Simulation summary

At the rev-vdW-DF2 level, ScZrTi2P2 (I4mm) (remark: doubtful: it includes the strain energy of another functional's geometry) shows a formation energy of -1.20 eV per atom.
At the mBEEF level, SrMg2Ag3 (P6/mmm) shows a density of states within about 0.4 eV of the Fermi level of 0.444 states/eV per atom.
According to hybrid DFT (HSE06), Ta3ZrW2 (P4/mmm) (+3% uniaxial strain along [001], other dimensions held) has a theoretical band gap of 0.00 eV.
According to DFT (PBEsol), Cu5Ga (Cmmm) has a density of 9.092 g/cm³, a mean distance to the nearest neighbour of 2.526 Å, a lattice constant a of 3.640 Å, a lattice constant b of 10.66 Å, a lattice constant c of 3.646 Å and a mean distance from the Cu site to its first shell of neighbours of 2.643 Å.
At the rev-vdW-DF2 level, TiVMoCo (Imm2) shows a density of states within about 0.4 eV of the Fermi level of 0.846 states/eV per atom.
According to SCAN+rVV10, HfTa2W3 (P-3m1) has a volume of 16.8 Å³ per atom.
At the DFT (r2SCAN) level, YRuIrGa2 (I-4m2) shows a density of states within about 0.2 eV of the Fermi level of 0.313 states/eV per atom, a Drude plasma energy (mean over directions) of 2.333 eV, a Drude plasma energy (in the basal plane) of 2.530 eV, a Drude plasma energy (along c) of 1.878 eV, a resistivity times mean free path, ρλ (mean over directions) of 37.71 10⁻¹⁶ Ω m² and a resistivity times mean free path, ρλ (in the basal plane) of 31.57 10⁻¹⁶ Ω m².
According to DFT (PBEsol), ScLuO3 (P-6m2) (remark: without LO-TO splitting) has a highest zone-center phonon of 695 cm⁻¹.
At the r2SCAN+D3(BJ) level, bismuth orthoniobate (BiNbO4) (Pbcn) (lattice parameters set to BiVO4 values) shows a lowest optical phonon at the zone centre (negative if imaginary) of -64.27 cm⁻¹, a mean electronic relative permittivity of 5.915 and a long-wavelength refractive index (mean over directions) of 2.432.
According to PBEsol on HSE06 bands + spin-orbit coupling, GaAlBAs3 (P3m1) (-3% (0001) biaxial strain) has an electron mobility at 300 K (mean over directions) of 298.1 cm²/(V s), an electron mobility at 300 K (in the strained plane, on average) of 221.3 cm²/(V s), an electron mobility at 300 K (normal to the strained plane) of 451.8 cm²/(V s), a hole mobility at 300 K (mean over directions) of 1002 cm²/(V s), a hole mobility at 300 K (in the strained plane, on average) of 1350 cm²/(V s) and a hole mobility at 300 K (normal to the strained plane) of 307.0 cm²/(V s).
According to DFT (PBEsol), Y2SiS (I41/amd) (remark: without LO-TO splitting) has a highest zone-center phonon of 308 cm⁻¹.
According to PET-OMAD-S (machine-learned potential), α-strontium metasilicate (C2/c) (-1.6% (100) biaxial strain) has an energy relative to the unstrained cell of 3.678 meV/atom and a mean in-plane stress, positive in tension of -2.540 GPa.